| Compound | Symmetry | Theory | Result | lab value |
|---|---|---|---|---|
| Nb₃SiTe₆ | Pc, #7 | r2SCAN+rVV10 | formation energy -0.6 eV/atom | - |
| NaIO3 | Pnma | hybrid DFT (HSE06) | calculated least direct gap 5.31 eV | - |
| Cr2AlC MAX phase | P63/mmc | DFT (r2SCAN) | density 5.27 g/cm³; energy above competing phases -14 meV/atom; cohesive energy 4.68 eV/atom; states at Fermi level 0.44 per eV per atom | density 5.24 g/cm³ (211 MAX phase) |
| beta-Li₃N | - | DFT (r2SCAN) | electronic permittivity by r2SCAN 4.84 | - |
| CaFeO₃ | R3̄c, #167 | r2SCAN+U | density 4.46 g/cm³; states at Fermi level 0.114 per eV per atom | - |
| Ba₄Fe₃CrO₈ | P4̄, #81 | DFT (r2SCAN) | density 6.05 g/cm³; energy above competing phases 262 meV/atom; cohesive energy 5.09 eV/atom | - |
| Y₂Ta₇Ir₃B₈ | Pmmm, #47 | DFT (PBE) | calculated band gap 0.0 eV | - |
| Mn3Fe2O8 | C2/m | r2SCAN+U | largest atomic moment 3.62 μB; magnetisation 0.00 T; lead of parallel spins over the best other order -153 meV per magnetic atom | - |
| RbAgAl2Se4 | P2 | r2SCAN+rVV10 | magnetic moment 0.0 μB/atom | - |
| LuHgF₃ | Pm3̄m, #221 | hybrid DFT (HSE06) | calculated band gap 3.9 eV | - |
| MnSiO₄ | Cmmm, #65 | r2SCAN+U | volume 9 Å³/atom | - |
| VO | Fm3̄m, #225 | PBE+U | density 5.33 g/cm³ | VO (cubic, defect NaCl type, Fm-3m): density 5.76 g/cm³ |
| NaVAs | P4/nmm, #129 | DFT (r2SCAN) | density 4.27 g/cm³; cohesive energy 3.45 eV/atom; states at Fermi level 0.019 per eV per atom | - |
| TiVC2 | R-3m | DFT (r2SCAN) | bulk modulus 293 GPa | - |
| Ga₂B₃P₅O₂₀ | C2, #5 | G0W0 with the Bethe-Salpeter equation (from r2SCAN) | calculated optical gap by G0W0 and the Bethe-Salpeter equation 8.30 eV; energy of the lowest direct exciton by G0W0 and the Bethe-Salpeter equation 8.35 eV; calculated binding energy of the exciton that the optical gap counts 1.18 eV | - |
| AgNbSe2 | P63/mmc | r2SCAN+D4 | magnetic moment 0.0 μB/atom | - |